Calculated properties

LiNi8Ga3O16 (Pm), (001) surface
functional: r2SCAN meta-GGA
DFT-r2SCAN OH adsorption energy: 0.54 eV
DFT-r2SCAN OOH adsorption energy: 3.58 eV
ΔEad(OH) − ΔEad(OOH) from DFT with r²SCAN: -3.03 eV

W(N3)6 (P-3)
functional: r2SCAN meta-GGA
electronic part of the relative permittivity at the r²SCAN level: 3.31

Ta4MoFe (P4/mmm)
functional: r2SCAN meta-GGA
compression modulus: 219 GPa

cubic HfMo3C3 (hafnium molybdenum carbide) (Pm-3m)
functional: r2SCAN meta-GGA
E_f: -0.26 eV atom⁻¹

orthorhombic Li2SiS3 (Cmc2_1), P on the S site (PS)
functional: the study of a defect (r2SCAN+rVV10, along one configuration coordinate)
width of the acceptor-related luminescence band at room temperature: 0.45 eV
total Huang-Rhys (HR) factor of the defect centre: 10.7

omeiite (OsAs2)
functional: r2SCAN+rVV10
compression modulus: 186 GPa

tetragonal CsTa3Ni4Sb2 (cesium tantalum nickel antimonide) (P4/nmm)
functional: r2SCAN+rVV10
E_f: -0.18 eV atom⁻¹

orthorhombic Y3HfN4 (yttrium hafnium nitride) (Cmmm), He interstitial (He(i))
functional: r2SCAN meta-GGA
single-atom helium binding energy in the host: -2.61 eV
V(host + one He atom) − V(host): 4.2 Å³
change in total magnetic moment of the cell on adding one He atom: 0.00 Bohr magnetons